According to PET-OMat-S+D3(BJ) (machine-learned potential), Sc5InGaN7 (space group R3m) has a volume per atom of 11.2 A^3/atom. According to LDA, Ge7Si (space group R3m) has a calculated smallest valence-to-conduction band gap at the same k-point of 0.399 eV. At the SevenNet-l3i5+D3(BJ) (machine-learned potential) level, In6NP4As (space group R3) ((0001)-plane biaxial strain: +2%) (remark: without LO-TO splitting) shows an ω_max(Γ) of 384 1/cm. At the r2SCAN level, Ba2Ag5LaSe5S (space group Cm) (remark: without LO-TO splitting) shows an ω_max(Γ) of 226 1/cm. At the PBEsol level, rocksaline MgMoN2 (-1% axial strain in the [0001] direction) (remark: without LO-TO splitting) shows an ω_max(Γ) of 790 1/cm. At the PET-OMAD-S (machine-learned potential) level, Sr5CaAg4Zn2 (space group C2/m) shows a transverse wave speed cT in a polycrystalline solid of 1.825 km/s and a ΘD (elastic) of 200.2 K. According to r2SCAN, MgZn2SSeTe (space group P1) has an effective mass of electrons of 0.18 m₀. At the HSE06+BSE level, ZnMoO4 (space group P2/c) (+3% uniaxial strain along [001]) shows a binding energy of the lowest zero-momentum exciton of 0.507 eV, an EX (lowest bright state) of 3.215 eV and a refractive index at 589 nm including excitonic effects of 2.443. According to MS0, nickel oxide (space group R-3m) (-2.25% axial strain in the [11-20] direction) has a net magnetization of 0.00 μB per atom. At the PBEsol level, Al3GaO6 (space group Pc) (-1% axial strain in the [010] direction) shows a static dielectric constant of 13.5. According to optB88-vdW, HfTa2Ru3 (space group P4/mmm) has a calculated band gap of 0.00 eV. At the r2SCAN level, Ba2Cu2Cd2S5 (space group C2/m) (-1% uniaxial strain along [001]) shows a volume per atom of 23.0 A^3/atom. According to PBEsol, MgCd3O4 (space group P-43m) (-0.75% axial strain in the [110] direction) has a volume per atom of 14.9 A^3/atom. At the N12 level, Heusler Co2MnGa (space group Fm-3m) (+1% biaxial strain in the (111) plane) shows an electronic density of states near the Fermi level (within about 0.2 eV) of 0.545 states/eV per atom, an average Fermi velocity of 1.809 10⁵ m/s, a spin polarisation near the Fermi level of 74.94 %, a maximum local spin moment of 2.632 Bohr magnetons, an elastic strain energy of 2.874 meV/atom and an avg. in-plane stress (+ = tension) of 4.255 GPa. In experiments on unstrained Co2MnGa (L21, Fm-3m), the ordered moment is 3 μB (for Mn). According to HSE06, In3Ga2Al2As7 (space group I-4m2) has a calculated band gap of 1.10 eV. At the PBEsol level, Ba4Ra2As3I3 (space group P-1) (remark: doubtful) shows a hole effective mass (harmonic mean over directions) of 1.290 m₀. At the PBEsol level, Sr2AgAu4Sb3 (space group P-4m2) shows a lowest ω_opt(Γ) (< 0 if imaginary) of -34.87 1/cm. According to HISS, CdCaTe2 (space group P4/mmm) has a single-crystal elastic constant C13 of 25.54 GPa, a single-crystal elastic constant C33 of 88.16 GPa, a single-crystal elastic constant C44 of 20.18 GPa, a Poisson's ratio (Voigt–Reuss–Hill average) of 0.272, a longitudinal sound speed in the polycrystalline material of 3.772 km/s and a transverse wave speed cT in a polycrystalline solid of 2.111 km/s. At the r²SCAN+D4 level, Cu3AsSe4 (space group P-43m) shows an electronic density of states near the Fermi level (within about 0.4 eV) of 0.419 states/eV per atom. According to HSE06, Hg3Ga3SbAs2Te3 (space group Cm) has an electronic density of states near the Fermi level (within about 0.4 eV) of 0.047 states/eV per atom. According to r2SCAN, Pt2CuZn (space group Pmmm) has an electronic density of states near the Fermi level (within about 0.2 eV) of 0.333 states/eV per atom, an average Fermi velocity of 7.574 10⁵ m/s, a direction-averaged ωp of 6.934 eV and a mean ρ0 × λ over crystal directions of 9.334 10⁻¹⁶ Ω m². According to r²SCAN+rVV10, HfSeH2 (space group R-3m) has an enthalpy of formation of -0.87 eV/atom. At the SevenNet-l3i5 (machine-learned potential) level, Lu3ScN2O3 (space group Cm) shows an incompressibility of 118 GPa. According to PET-OMAD-S (machine-learned potential), zinc-blende gallium nitride has an ω_max(Γ) of the simulation cell of 656.2 1/cm. At the PBEsol level, Ag2S (space group P212121) shows an incompressibility of 94 GPa. At the r2SCAN level, Sc4As3Se (space group Cmmm) shows a lowest ω_opt(Γ) (< 0 if imaginary) of 108.9 1/cm. At the PBEsol level, ZrNi5As (space group P4/mmm) shows a volume per atom of 12.9 A^3/atom. At the r2SCAN level, MgTe (space group F-43m) (+2.4% uniaxial strain along [110]) shows a density of 3.715 g/cm3, an average distance from each atom to its closest neighbor of 2.799 Å, a shortest Te–X distance (X in the first shell) of 2.799 Å, a longest Te–neighbour distance in the first coordination sphere of 2.811 Å and a mean transverse strain ε_trans of -0.816 %. In the lab, unstrained MgTe (wurtzite, P63mc) shows a density of 3.85 g/cm³. According to PBEsol, In2Ga2AsP2Sb (space group P2) (+2% biaxial strain in the (100) plane) has a lowest ω_opt(Γ) (< 0 if imaginary) of 53.03 1/cm. At the r2SCAN level, MgScIrCu (space group F-43m) shows an electronic density of states near the Fermi level (within about 0.2 eV) of 0.507 states/eV per atom, an average Fermi velocity of 5.331 10⁵ m/s, a Hill-averaged shear modulus GH of 43.37 GPa, a Young's modulus (Voigt–Reuss–Hill average) of 116.6 GPa, a single-crystal elastic constant C11 of 155.1 GPa and a single-crystal elastic constant C12 of 109.7 GPa. According to PET-MAD-S 1.6 (machine-learned potential), Cu3Au-type TaIr3 (at p = 2 GPa) (remark: without LO-TO splitting) has an ω_max(Γ) of 173 1/cm. According to PET-OMat-S (machine-learned potential), Y4Fe4BC3 (space group I4mm) has a transverse wave speed cT in a polycrystalline solid of 3.497 km/s and a ΘD (elastic) of 463.7 K.